Simulation summary

The (0001) surface of Mg3BN3 in P63/m (6.7 Å film) was studied in MVS, where its ionization potential equals 5.18 eV. In2Ga4PSb5 in P3m1, no. 156 was studied in MACE-MPA-0 (machine-learned potential), where its compression modulus equals 48 GPa. Within DFT-PBEsol, FrHO in Cmc21, no. 36 is found to have a G_VRH of 11.00 GPa, an E_Hill of 28.48 GPa, a Poisson's ratio (Hill) of 0.295, a longitudinal sound speed in the polycrystalline material of 2.305 km/s, a transverse sound velocity vt of the polycrystalline aggregate of 1.244 km/s and a θD from elastic constants of 155.8 K. A neutral vacancy on the nickel sublattice (V(Ni)) in Ni2CuSb in Fm-3m, no. 225 (supercell of 32 atoms) was studied in DFT-r2SCAN, where its mean radial displacement of the defect's first coordination shell (positive outward) equals -0.054 Å and its maximum atomic displacement in the host lattice equals 0.058 Å. Within r²SCAN+rVV10, gold incorporated on the nickel sublattice (Au(Ni)) in L10 NiFe in P4/mmm, no. 123 (1 of 16 replaced) is found to have a DOS near EF (about ±0.4 eV) of 0.608 states/eV per atom, a spin polarization ratio near the Fermi energy of -55.43 %, a total magnetic moment per cell of 56.2 Bohr magnetons and a maximum spin magnetic moment on a single atom of 2.996 Bohr magnetons. Within DFT-r2SCAN, the ZrSnO4(001) surface in C2/c, no. 15 (5.7 Å slab) is found to have a calculated band gap Eg of 2.33 eV. Within DFT-PBEsol, a neutral vacancy on the scandium sublattice (V(Sc)) in ScRhCu2 in P4/mmm, no. 123 (32-atom cell, μi = μi(pure element)) is found to have a ΔEf of 3.37 eV. Within r²SCAN+rVV10, the (101) surface of SrNi2Ge2 in I4/mmm (15.3 Å film) is found to have a DOS near EF (about ±0.2 eV) of 0.510 states/eV per atom.